Computed values

Calculations on O-site S in orthorhombic MgSeO4 (Pnma) (on the 4c site with fractional coordinates (0.12, 0.25, 0.79)) with r2SCAN with HSE06 band edges (remark: further charges may be stable) yield a donor level (+/0) above Ev of 2.05 eV and a donor level (+/0) below Ec of 3.58 eV.

With hybrid DFT (HSE06), we obtain for a Sn-on-Zn antisite in orthorhombic ZnSnAsP (I2_12_12_1) a double donor level (2+/+) above Ev of 1.11 eV, a double donor level (2+/+) below Ec of 0.02 eV, a donor level (+/0) above Ev of 1.14 eV and a donor level (+/0) below Ec of 0.00 eV.

Calculations on a Ge-on-Pd antisite in monoclinic PdGeS3 (C2/m) with hybrid DFT (HSE06) (remark: further charges may be stable) yield a donor level (+/0) above Ev of 0.79 eV and a donor level (+/0) below Ec of 1.44 eV.

Calculations on Co-site Ni in CaFe2O4-type CaCo2O4 (on the 4c site with fractional coordinates (0.06, 0.25, 0.39)) with r2SCAN with HSE06 band edges yield a donor level (+/0) above Ev of 1.32 eV, a donor level (+/0) below Ec of 2.24 eV, an acceptor level (0/-) above Ev of 1.75 eV and an acceptor level (0/-) below Ec of 1.81 eV.

With hybrid DFT (HSE06), we obtain for a Ca self-interstitial in trigonal CaMg2N2 (P-3m1) (remark: further charges may be stable) a double donor level (2+/+) above Ev of 3.19 eV, a double donor level (2+/+) below Ec of 0.06 eV, a donor level (+/0) above Ev of 3.24 eV and a donor level (+/0) below Ec of 0.01 eV.

With r2SCAN+rVV10 with HSE06 band edges, we obtain for Zn-site Li in tetragonal ZnSnSb2 (I-42d) an acceptor level (0/-) above Ev of 0.02 eV and an acceptor level (0/-) below Ec of 0.56 eV.

Calculations on Se-site As in 3R-MoSe2 (R3m) (Wyckoff site 3a, x = 0, y = 0, z = 0.42) with hybrid DFT (HSE06) yield an acceptor level (0/-) above Ev of 0.08 eV and an acceptor level (0/-) below Ec of 1.33 eV.

With hybrid DFT (HSE06), we obtain for Al-site Mg in monoclinic GaAl2Sb3 (Cc) (Wyckoff site 4a, x = 0.0, y = 0.42, z = 1.0) an acceptor level (0/-) above Ev of 0.03 eV and an acceptor level (0/-) below Ec of 1.56 eV.

Calculations on a S-on-Cd antisite in wurtzite CdS (P6_3mc) with DD-RSH-CAM (remark: further charges may be stable) yield a triple donor level (3+/2+) above Ev of 0.07 eV, a triple donor level (3+/2+) below Ec of 2.75 eV, a double donor level (2+/+) above Ev of 0.79 eV, a double donor level (2+/+) below Ec of 2.03 eV, a donor level (+/0) above Ev of 1.08 eV and a donor level (+/0) below Ec of 1.74 eV.

With hybrid DFT (HSE06), we obtain for C on N's site in orthorhombic ZnSiN2 (Pna21) (site 4a at 0.11 0.15 0.41) a donor level (+/0) above Ev of 0.63 eV, a donor level (+/0) below Ec of 4.20 eV, an acceptor level (0/-) above Ev of 1.69 eV and an acceptor level (0/-) below Ec of 3.15 eV.

Calculations on Si-site Ti in tetragonal HfSiO4 (I4_1/amd) with hybrid DFT (HSE06) yield a transition level (2+/0) above Ev of 0.08 eV, a transition level (2+/0) below Ec of 7.16 eV, an acceptor level (0/-) above Ev of 5.45 eV, an acceptor level (0/-) below Ec of 1.78 eV, a double acceptor level (-/2-) above Ev of 6.95 eV and a double acceptor level (-/2-) below Ec of 0.29 eV.

Calculations on Zn-site Li in tetragonal BaZnPF (P4/nmm) with r2SCAN with HSE06 band edges yield an acceptor level (0/-) above Ev of 0.05 eV and an acceptor level (0/-) below Ec of 1.18 eV.

Calculations on F on S's site in AgGaGeS4 (I-4) with r2SCAN with HSE06 band edges yield a transition level (+/-) above Ev of 1.56 eV and a transition level (+/-) below Ec of 1.51 eV.

Calculations on interstitial H in Ba2BiInS5 (Cmc21) with hybrid DFT (HSE06) yield a transition level (+/-) above Ev of 1.74 eV and a transition level (+/-) below Ec of 0.53 eV.

With hybrid DFT (HSE06), we obtain for a S self-interstitial in monoclinic GeSb4S7 (P2_1/m) a transition level (2+/0) above Ev of 0.55 eV, a transition level (2+/0) below Ec of 1.08 eV, a transition level (0/2-) above Ev of 1.08 eV and a transition level (0/2-) below Ec of 0.55 eV.

With DD-RSH-CAM, we obtain for O-site N in orthorhombic Ca2BiO2(AsO4) (Cmc2_1) (Wyckoff site 4a, x = 0, y = 0.18, z = 0.76) a donor level (+/0) above Ev of 0.89 eV, a donor level (+/0) below Ec of 4.91 eV, an acceptor level (0/-) above Ev of 2.64 eV and an acceptor level (0/-) below Ec of 3.16 eV.